{"formula": "reaction [CH3][N]1[SiH]2[N]([CH3])[C]12[CH3]* → cyclo[C(CH3)(NCH3)N(CH3)SiH]* on Ir(111)", "xc": "harmonic transition-state theory on rev-vdW-DF2", "remark": "this method missed its lab check on barriers; it probably has a faster way to split; further bonds break past the saddle", "log10 of the reaction probability per gas-surface collision at 300 °C": 0.0}
{"formula": "elementary step MoO₂Cl₂* → MoOCl₂* + O* on H-covered Mo(110) with 5.3 preadsorbed H atoms per nm²", "case": "A = 1.12 nm²", "xc": "harmonic transition-state theory on r2SCAN+rVV10//rev-vdW-DF2", "remark": "the same calculation in rev-vdW-DF2 missed its lab check on clean surfaces' barriers; may be too fast, as any rise to the separated fragments isn't counted", "log10 of the reactive sticking coefficient at 300 °C, neglecting site blocking by the layer": 0.0}
{"formula": "reaction Ru(chd)(CO)3* → Ru(CO)3* + chd* on Ru(0001) precovered with 5.0 O per nm²", "case": "1.59 nm² cell, chd: 1,3-cyclohexadiene", "xc": "harmonic transition-state theory on r2SCAN+rVV10//rev-vdW-DF2", "remark": "the same calculation in rev-vdW-DF2 missed its lab check on clean surfaces' barriers; the path may rise further; any barrier to entering the layer is left out; only an estimate, as no saddle converged; may be too fast, as any rise to the separated fragments isn't counted", "log10 of the reactive sticking coefficient at 300 °C, neglecting site blocking by the layer": -2.4}
{"formula": "reaction Rh(acac)(CO)2* → Rh(CH3C(O)CHC(CH2)O)(CO)2* + H* on Rh(111) precovered with 23.5 B per nm²", "case": "1.57 nm² cell, acac: acetylacetonate", "xc": "harmonic transition-state theory on RPBE//rev-vdW-DF2", "remark": "the layer has a lower arrangement that the search missed; the barrier may be too high, as the path starts above the reactants' lowest state; the surface itself rearranges; the search may have missed a lower arrangement of the layer; may be too fast, as any rise to the separated fragments isn't counted", "log10 of the reaction probability per gas-surface collision at 300 °C": -17.6}